DFT results

Formula; Space group; Method; Result
RbAgH3; I4/mmm, tetragonal; r2SCAN; "elastic constant C13 12.19 GPa; elastic constant C33 30.77 GPa; elastic constant C44 15.61 GPa; Poisson's ratio (Hill average) 0.224; longitudinal speed of sound in a polycrystal 2.679 km/s; transverse speed of sound in a polycrystal 1.598 km/s"
Rb2HgGeSe4; I-42m, tetragonal; PBEsol; "elastic constant C13 8.73 GPa; elastic constant C33 67.18 GPa; elastic constant C44 6.24 GPa; Poisson's ratio (Hill average) 0.301; longitudinal speed of sound in a polycrystal 2.531 km/s; transverse speed of sound in a polycrystal 1.349 km/s"
Hf3S5Te; P31m, trigonal; rVV10; "elastic constant C13 9.04 GPa; elastic constant C33 34.01 GPa; elastic constant C44 8.43 GPa; Poisson's ratio (Hill average) 0.232"
Mg3Cd2HgSe6; P3m1, trigonal; PBEsol; "elastic constant C13 35.96 GPa; elastic constant C33 74.94 GPa; elastic constant C44 12.65 GPa; Poisson's ratio (Hill average) 0.368; longitudinal speed of sound in a polycrystal 3.736 km/s; transverse speed of sound in a polycrystal 1.709 km/s"
RbAuF6; R-3; vdW-DF-C09; "elastic constant C13 11.67 GPa; elastic constant C33 71.58 GPa; elastic constant C44 10.45 GPa; Poisson's ratio (Hill average) 0.277; longitudinal speed of sound in a polycrystal 3.074 km/s; transverse speed of sound in a polycrystal 1.706 km/s"
FeIrSi2; P4/mmm, tetragonal; HSE06; "elastic constant C13 211.2 GPa; elastic constant C33 415.7 GPa; elastic constant C44 53.03 GPa; Poisson's ratio (Hill average) 0.362; longitudinal speed of sound in a polycrystal 5.940 km/s; transverse speed of sound in a polycrystal 2.764 km/s"
LaInSe2; R-3m; PBEsol; "elastic constant C13 29.12 GPa; elastic constant C33 61.37 GPa; elastic constant C44 24.97 GPa; Poisson's ratio (Hill average) 0.281; longitudinal speed of sound in a polycrystal 3.386 km/s; transverse speed of sound in a polycrystal 1.868 km/s"
Sc6YBiO12; R-3, rhombohedral; HSEsol; "elastic constant C13 131.8 GPa; elastic constant C33 250.1 GPa; elastic constant C44 75.25 GPa; Poisson's ratio (Hill average) 0.315; longitudinal speed of sound in a polycrystal 7.260 km/s; transverse speed of sound in a polycrystal 3.776 km/s"
Au2AgAl; P4/mmm, tetragonal; PBEsol; "elastic constant C13 132.7 GPa; elastic constant C33 153.4 GPa; elastic constant C44 60.51 GPa; Drude plasma energy (mean over directions) 7.793 eV; Drude plasma energy (in the basal plane) 8.061 eV; Drude plasma energy (along c) 7.229 eV"
SrPb2Se3; P-3m1, trigonal; PBEsol; "elastic constant C13 39.69 GPa; elastic constant C33 75.22 GPa; elastic constant C44 43.43 GPa; Poisson's ratio (Hill average) 0.266; longitudinal speed of sound in a polycrystal 3.547 km/s; transverse speed of sound in a polycrystal 2.004 km/s"
RbBrCl2; R-3m, rhombohedral; r2SCAN; "elastic constant C13 5.10 GPa; elastic constant C33 38.47 GPa; elastic constant C44 6.08 GPa; Poisson's ratio (Hill average) 0.302; longitudinal speed of sound in a polycrystal 2.660 km/s; transverse speed of sound in a polycrystal 1.417 km/s"
Ca3BBiO3; P63/mmc; PBEsol; "elastic constant C13 27.07 GPa; elastic constant C33 99.22 GPa; elastic constant C44 34.36 GPa; Poisson's ratio (Hill average) 0.228; longitudinal speed of sound in a polycrystal 5.172 km/s; transverse speed of sound in a polycrystal 3.071 km/s"